Computed values

Task: estimate the r2SCAN+D3(BJ) result for triclinic AgCuS$_{6}$ (P-1).
Answer: lattice parameter a 3.580 Å, b 6.661 Å and c-axis lattice parameter 7.287 Å

Q: What does r²SCAN give for Lu$_{Hf}$ in tetragonal strontium hafnate (1 in 6)?
A: The lattice parameter a is 5.754 Å, the c-axis lattice parameter is 8.363 Å, the average nearest-neighbor distance at the 6-coordinate dopant site is 2.162 Å and the atomic volume change ΔΩ/Ω$_{0}$ is 1.213 %.

Task: estimate the r²SCAN result for orthorhombic Sc$_{6}$Ru$_{5}$Ge (Immm).
Answer: lattice parameter a 4.516 Å, b 6.507 Å and c-axis lattice parameter 13.56 Å

Q: What does HSE give for trigonal HgAlSCl (P3m1)?
A: The lattice parameter a is 3.633 Å, the c-axis lattice parameter is 10.46 Å, the ρ is 4.100 g/cc, the mean nearest-neighbour distance is 2.521 Å and the minimum distance between any two atoms is 2.072 Å.

Task: estimate the r²SCAN result for Al$_{Si}$ (site 4 of 4) in rhombohedral Ti$_{3}$Si$_{4}$C$_{7}$ (R3m) (8.33% Al).
Answer: lattice parameter a 3.174 Å, c-axis lattice parameter 55.83 Å, average nearest-neighbor distance at the 4-coordinate dopant site 2.028 Å and atomic volume change ΔΩ/Ω$_{0}$ 0.907 %

Task: estimate the r²SCAN result for Si$_{Bi}$ (next to 6 Cu) in trigonal AuCu$_{5}$Sn$_{4}$Bi$_{2}$ (P3m1) (1 in 6).
Answer: lattice parameter a 4.231 Å, c-axis lattice parameter 15.42 Å, average nearest-neighbor distance at the 6-coordinate dopant site 2.493 Å and atomic volume change ΔΩ/Ω$_{0}$ -1.973 %

Q: What does r²SCAN give for orthorhombic Ti$_{3}$AlO (Cmcm)?
A: The lattice parameter a is 3.021 Å, the b is 10.68 Å and the c-axis lattice parameter is 8.493 Å.

Q: What does r²SCAN give for tetragonal Ta$_{2}$WCu (P4/mmm)?
A: The lattice parameter a is 3.252 Å, the c-axis lattice parameter is 6.026 Å, the ρ is 15.87 g/cc, the mean nearest-neighbour distance is 2.745 Å and the minimum distance between any two atoms is 2.740 Å.

Task: estimate the r²SCAN result for Co$_{Pt}$ in hexagonal Mg$_{2}$Sc$_{3}$Pt$_{3}$ (P6$_{3}$/mcm) (1 in 12).
Answer: lattice parameter a 7.972 Å, c-axis lattice parameter 5.459 Å, average nearest-neighbor distance at the 9-coordinate dopant site 2.767 Å and atomic volume change ΔΩ/Ω$_{0}$ -0.878 %

Task: estimate the HSE result for Ba substituting for K in K3B6O10Cl (R3m) (1 in 9).
Answer: lattice parameter a 10.12 Å, c-axis lattice parameter 8.893 Å, average nearest-neighbor distance at the 6-coordinate dopant site 2.812 Å and atomic volume change ΔΩ/Ω$_{0}$ -0.063 %

Q: What does HSE give for K$_{Cs}$ in tetragonal CsF$_{2}$ (I4/mmm) (1 in 18)?
A: The lattice parameter a is 4.177 Å, the c-axis lattice parameter is 17.44 Å, the average nearest-neighbor distance at the 9-coordinate dopant site is 3.137 Å and the atomic volume change ΔΩ/Ω$_{0}$ is -1.206 %.

Q: What does r²SCAN give for orthorhombic MoRu$_{4}$Co$_{3}$ (Cmm2)?
A: The lattice parameter a is 5.329 Å, the b is 8.310 Å and the c-axis lattice parameter is 4.606 Å.

Task: estimate the r2SCAN+rVV10 result for Au substituting for In (site 2 of 2) in γ-InSe (R3m) (1 in 14).
Answer: lattice parameter a 4.051 Å, c-axis lattice parameter 24.77 Å, average nearest-neighbor distance at the 4-coordinate dopant site 2.576 Å and atomic volume change ΔΩ/Ω$_{0}$ -0.673 %

Q: What does r²SCAN give for monoclinic Cu$_{2}$HgSnSTe$_{3}$ (Cm)?
A: The lattice parameter a is 8.606 Å, the b is 8.629 Å, the c-axis lattice parameter is 7.350 Å, the ρ is 6.415 g/cc, the mean nearest-neighbour distance is 2.477 Å and the average distance from S to its 4 nearest neighbors is 2.433 Å.

Q: What does HSE give for orthorhombic Ba$_{2}$SrCl$_{6}$ (Immm)?
A: The lattice parameter a is 5.122 Å, the b is 7.247 Å, the c-axis lattice parameter is 15.31 Å, the ρ is 3.360 g/cc, the mean nearest-neighbour distance is 3.085 Å and the minimum distance between any two atoms is 3.052 Å.

Task: estimate the GGA-PBEsol result for Mg$_{Sb}$ in rhombohedral K$_{2}$TlSbCl$_{6}$ (R3) (1 in 4).
Answer: lattice parameter a 7.521 Å, c-axis lattice parameter 19.23 Å, average nearest-neighbor distance at the 6-coordinate dopant site 2.518 Å and atomic volume change ΔΩ/Ω$_{0}$ -4.223 %

Task: estimate the r²SCAN result for N substituting for O (next to 2 Mn and 1 Pd) in a sheet of MnPdO4 (1 in 24) (remark: not the ground state; doubtful).
Answer: lattice parameter a 2.942 Å, b 5.130 Å, z$_{max}$ − z$_{min}$ of the atomic positions 1.978 Å, average nearest-neighbor distance at the 3-coordinate dopant site 1.903 Å and change in the in-plane area per atom 0.354 %

Q: What does HSE give for Ni$_{Zn}$ in monoclinic zinc tungstate (1 in 4)?
A: The lattice parameter a is 4.677 Å, the b is 5.724 Å, the c-axis lattice parameter is 4.910 Å, the average nearest-neighbor distance at the 6-coordinate dopant site is 2.086 Å and the atomic volume change ΔΩ/Ω$_{0}$ is -0.797 %.

Task: estimate the r²SCAN result for Si$_{P}$ (next to 3 Al and 1 In) in trigonal InAl$_{2}$P$_{2}$Sb (P3m1) (25% Si).
Answer: lattice parameter a 4.066 Å, c-axis lattice parameter 10.49 Å, average nearest-neighbor distance at the 4-coordinate dopant site 2.481 Å and atomic volume change ΔΩ/Ω$_{0}$ 0.782 %

Q: What does GGA-PBEsol give for Bi$_{Sb}$ in trigonal La$_{6}$RhSb$_{2}$ (P31m) (1 in 6)?
A: The lattice parameter a is 8.646 Å, the c-axis lattice parameter is 4.111 Å, the average nearest-neighbor distance at the 9-coordinate dopant site is 3.362 Å and the atomic volume change ΔΩ/Ω$_{0}$ is 0.583 %.

Task: estimate the r²SCAN result for rhombohedral Sr$_{3}$CaIrO$_{6}$ (R-3c).
Answer: lattice parameter a 9.738 Å and c-axis lattice parameter 11.45 Å

Task: estimate the r²SCAN result for triclinic Cu$_{2}$HfTe$_{3}$ (P-1).
Answer: lattice parameter a 4.081 Å, b 7.310 Å and c-axis lattice parameter 10.39 Å

Task: estimate the r²SCAN result for tetragonal Mg$_{4}$Sb$_{2}$N (I4/mmm).
Answer: lattice parameter a 4.304 Å, c-axis lattice parameter 14.58 Å, ρ 4.362 g/cc, mean nearest-neighbour distance 2.369 Å and average distance from Sb to its 9 nearest neighbors 3.053 Å

Task: estimate the r²SCAN result for Ag$_{In}$ (14-fold site) in rhombohedral SrCaLa$_{2}$In$_{4}$ (R-3m) (1 in 16).
Answer: lattice parameter a 5.577 Å, c-axis lattice parameter 27.40 Å, average nearest-neighbor distance at the 14-coordinate dopant site 3.634 Å and atomic volume change ΔΩ/Ω$_{0}$ -0.694 %